Formula  Symmetry  Case  Method  Remark  Real part of the complex refractive index at 589 nm with excitonic effects  lab value
CaS2  I4/mcm, #140  -  HSE06+BSE  -  2.590  -
two-layer pseudowollastonite (CaSiO3)  C2/c, #15  -  G0W0+BSE  -  1.688  refractive index 1.611 (pseudowollastonite, at 589 nm)
Mg2BaS3  P-3m1, #164  -  HSE06+BSE  -  2.590  -
CaSr2BaS4  P2/m, #10  -  HSE06+BSE  -  2.392  -
CaIn2O4  Fd-3m  -  HSE06+BSE  -  2.012  -
zinc-blende MgSe  -  -  HSE06+BSE  -  2.448  MgSe (phase not stated): refractive index 2.42 (at 589 nm)
CaBi2ZrO6  R3  at 6 GPa  HSE06+BSE  -  2.600  -
Sc2SrO4  Ama2, #40  +1% biaxial (010) strain at constant perpendicular cell length  HSE06+BSE  -  1.943  -
ScGaAl2N4  P-42m  -3% uniaxial strain along [001]  HSE06+BSE  -  2.426  -
AlGa2N3  P3m1, #156  uniaxial strain ε = +3% along [0001]  HSE06+BSE  -  2.358  -
GaY3O6  Cmc21, #36  -  HSE06+BSE  -  2.050  -
SnSrO3  Cmcm, #63  uniaxial strain ε = -0.8% along [100]  HSE06+BSE  -  2.043  -
AlSc2F9  P-3m1, #164  -  G0W0+BSE  doubtful: the result may have an error that comes from the set-up or the analysis  1.397  -
ZrHfBa2O6  P4/mmm, #123  -2.4% (001) biaxial strain  HSE06+BSE  -  2.227  -
Mg2SnO4  Pbam  -  HSE06+BSE  -  1.939  -
AlCaNO  Pmc21, #26  -  HSE06+BSE  -  2.130  -
AlBN2  Pc, #7  uniaxial strain ε = +0.5% along [001]  G0W0+BSE  -  2.227  -
CdSO4  Pmn21, #31  fixed MgSO4 cell  HSE06+BSE  -  1.780  -
Na2O  Pnma  -  HSE06+BSE  -  2.087  -
ordered Mg0.75Zn0.25O  Pm-3m, #221  +2% biaxial (001) strain at constant perpendicular cell length  HSE06+BSE  -  1.894  -
CaKBr3  Cmcm, #63  -  HSE06+BSE  -  1.906  -
Al2InN3  Imm2, #44  +0.5% (010) biaxial strain  HSE06+BSE  -  2.416  -
ZnSr2O2Br2  C2/m, #12  -1% (100) biaxial strain  HSE06+BSE  -  2.060  -
ZnB2GeO6  R-3  -  HSE06+BSE  -  1.926  -
BiLaO2S  P21/m, #11  -  HSE06+BSE  -  2.656  -
B1 AlN  -  -  G0W0+BSE  -  2.242  AlN (wurtzite, P63mc): refractive index 2.25 (at 400 nm)
HfGeO4  I41/amd, #141  -  G0W0+BSE  -  1.946  -
CaRb2Cl2I2  I4/mmm, #139  -  HSE06+BSE  -  1.914  -
HfCdO3  R-3, #148  -  HSE06+BSE  -  2.192  -
LaCN2I  P21/m  -  HSE06+BSE  -  2.479  -
SnHfO4  Cmmm, #65  -  HSE06+BSE  -  2.075  -
alpha-PbO2-type GeO2  Pbcn  +1.5% shear strain between [010] and [100]  HSE06+BSE  -  2.019  unstrained GeO2 (amorphous): refractive index 1.608 (at 589 nm, 293 K)